Simulation summary

We ran PBEsol (partly with r2SCAN force constants) + T-matrix on gallium-site ruthenium in gallium nitride (in the q = +1 charge state) (remark: not checked against measurements; the defect's scattering is probably a little low; a charged defect's resonance can depend on the cell's size; from a small supercell, whose images affect the defect strongly) and found that its lowest resonant phonon-scattering frequency (sharp or broad, from the scattering phase shifts) is 3.2 THz.
When a helium interstitial in titanium aluminide (P4/mmm) (additional low-energy He_i geometry, neighbours Ti ×2 and Al ×2, nearest pristine-lattice Ti site at 1.57 Å) is calculated with PBEsol on rescaled r2SCAN geometries (remark: not checked against measurements; run without spin, though r2SCAN would give the crystal moments), the relative energy (above r2SCAN's most stable site, which has He next to 1 Ti and 4 Al; without zero-point energy) is 0.05 eV.
We ran HSE06-D3(BJ)//r2SCAN+rVV10 on the reaction AsH3(g) + Cl* → AsH2* + HCl(g) (exchange with a surface group; the molecule's H atom bonds to the surface group's Cl atom, and the rest of the molecule stays on the surface) at a surface Al atom on otherwise clean AlSb(110) (a neighbouring Sb bears H, 1.61 nm² cell) (remark: not checked against measurements) and found that its adsorption energy before reaction (negative if bound) is -1.18 eV and its reaction energy (from the separated reactants to the separated products) is 1.10 eV.
When Y on Ga's site in Ga3AlP4 (P-43m) (an ordered alloy) is calculated with r2SCAN with HSE06 band edges, the only stable charge is 0.00 e.
We ran ωB97M-V//ωB97X-D3(BJ) on the gas-phase dissociation of rearranged Zr(GeH₃)Cl₃⁺ into ZrCl₃⁺ + GeH₃ (remark: not checked against measurements) and found that its dissociation energy at 0 K is 1.32 eV.
We ran harmonic transition-state theory on rev-vdW-DF2 on the reaction MoCp(NO)* → Mo(NO)* + (Cp)* on Mo(111) (remark: this method missed its lab check on barriers) and found that its log10 of the forward rate constant in s⁻¹ (200 °C) is 7.5, its log10 of the forward rate constant in s⁻¹ (300 °C) is 8.4 and its log10 of the forward rate constant in s⁻¹ (400 °C) is 9.0.
When the complex formed by a native oxygen interstitial and a native oxygen interstitial in ordered Hf₀.₅Zr₀.₅O₂ (Pc) (polar orthorhombic phase, Hf and Zr in alternate (001) planes, charge +2, at a 3-fold site of O, C1 symmetry, atom: the O with the 2nd shortest nearest-neighbour distance of the defect's 3, with 1 O, 1 Hf and 1 Zr as neighbours) is calculated with r2SCAN (remark: the structure may be metastable in r2SCAN), the on-site force constant (stiffest axis, with all other atoms held) is 27.6 eV/Å², the on-site force constant (middle axis, with all other atoms held) is 25.6 eV/Å² and the on-site force constant (softest axis, with all other atoms held) is 5.76 eV/Å².
We ran r2SCAN with a full core hole on an O atom (neighbours Ga at 1.86 Å (which has 4 O), Ga at 1.88 Å (4 O), Zn at 1.90 Å (4 O)) in amorphous mixed oxide of indium, gallium and zinc in the atomic proportions 1:3:6 (non-defective cell, melt-quench realization 5, spectrum broadened by 1 eV, photon energies calibrated using the experimental ZnO peak) (remark: such values missed their lab check; a learned potential made the glass) and found that its onset of the O K-edge absorption (where the cross-section reaches 0.25 Mb) is 532.81 eV, its centroid of the O K-edge absorption (over 528 to 548 eV) is 538.67 eV, its peak energy of the O K-edge absorption (1st of 2 peaks) is 535.1 eV and its peak energy of the O K-edge absorption (2nd of 2 peaks) is 546.7 eV.
We ran HSE06 on the complex formed by an oxygen vacancy defect and titanium-site gallium in rutile (titanium dioxide) (charge 0, spin 1/2, about C1 symmetry, nucleus: Ti with 6 O at 2.00 to 2.02 Å, with the most spin) (remark: hardly checked against measurements for such a metal; the defect's images may have set the spin's place; much of the isotropic part may be the PAW potential's error; the orbital term is left out, and may be large) and found that its isotropic ⁴⁷Ti hyperfine coupling a is 27.8 MHz.
When an O atom (bonded to 2 Ga and 1 Zn; 2.58 Å from the defect) at interstitial H (charge -1; as H on metal; nearest metals Ga at 1.6 Å, Ga at 2.7 Å, Zn at 2.7 Å, Zn at 3.0 Å and Zn at 3.3 Å) in amorphous mixed oxide of indium, gallium and zinc in the atomic proportions 1:2:1 is calculated with HSE06 on r2SCAN geometries (remark: such values missed their lab check; a learned potential made the glass; usually not the lowest form at this charge), the quadrupole coupling C_Q of ¹⁷O is 4.79 MHz.
When the complex formed by hafnium-site tin and oxygen-site sulfur in monoclinic hafnium oxide (P2₁/c) (ground-state structure at each charge state q) is calculated with DD-r2SCAN (remark: not checked against measurements), the relaxation volume (charge 0) is 7.4 Å³, the slope of the formation energy with tensile biaxial strain in the (001) plane (charge 0) is -220 meV/% and the slope of the formation energy with tensile strain under uniaxial stress along [100] (charge 0) is -36 meV/%.
We ran HSE06 on gallium-site ruthenium in gallium phosphide (charge -1, spin 1, about C3v symmetry, nucleus: Ru with 4 P at 2.27 to 2.32 Å, part of the defect and with the most spin) (remark: transition-metal guests' couplings missed their lab check; the ground state is unsure; the orbital term is left out, and may be large) and found that its principal ¹⁰¹Ru hyperfine value (smallest in size) is 18.7 MHz, its principal ¹⁰¹Ru hyperfine value (middle in size) is 18.7 MHz, its principal ¹⁰¹Ru hyperfine value (largest in size) is 72.2 MHz and its core-polarization part of the isotropic ¹⁰¹Ru hyperfine coupling is 12.1 MHz.
When a MoS₂ monolayer on a polar CuBiP₂S₆ monolayer (commensurate 2×2/1×1 heterobilayer, strain applied to the polar layer, whose dipole points at MoS₂ on its Cu side) is calculated with rev-vdW-DF2 (remark: not checked against measurements; this method probably binds layers somewhat too strongly), the interlayer binding energy is 18.04 meV/Å².
When the reaction IrCp(CO)2* → Ir(cyclo[CCHCHCHCH])(CO)2* + H* on Ir(111) precovered with 1.2 (Cp) per nm² (1.61 nm² cell) is calculated with harmonic transition-state theory on optB88-vdW//rev-vdW-DF2 (remark: the same calculation in rev-vdW-DF2 missed its lab check on clean surfaces' barriers; an adsorbate's ring lies on the surface, and has nearly left its metal; may be too fast, as any rise to the separated fragments isn't counted), the log10 of the forward rate constant in s⁻¹ (200 °C) is 5.3, the log10 of the forward rate constant in s⁻¹ (300 °C) is 6.7 and the log10 of the forward rate constant in s⁻¹ (400 °C) is 7.8.
When the complex formed by nitrogen-site sulfur and aluminum-site boron in aluminum nitride (charge 0, spin 1/2, about Cs symmetry, nucleus: Al with 4 N at 1.90 to 1.93 Å, 3.12 Å from the atom with the most spin, mean of 2 alike) is calculated with HSE06 (remark: this charge is never the stable one; the isotropic part lacks core polarization), the principal ²⁷Al hyperfine value (smallest in size) is 23.9 MHz, the principal ²⁷Al hyperfine value (middle in size) is 24.5 MHz and the principal ²⁷Al hyperfine value (largest in size) is 29.3 MHz.
When the reaction In-O + HBr → In-Br + H-O of one molecule with one In-O bond in non-crystalline In₂O₃ (one bond chosen for a low-lying TS, d(In–O) = 2.06 Å, ∠In–O–In = 119° and 122° from this bond, 5 O on the attacked In, 3 In on the leaving O) is calculated with rev-vdW-DF2 on r2SCAN+rVV10 geometries (remark: the same calculation in r2SCAN+rVV10 missed its lab check on reaction energies; a learned potential made the glass; other bonds change too; the search is unsure in glasses with a metal; the molecule falls apart with no barrier; the attacked bond doesn't fully break; includes a lasting rearrangement of the glass), the reaction energy (from the free gas and the empty glass, negative if favourable) is 0.60 eV.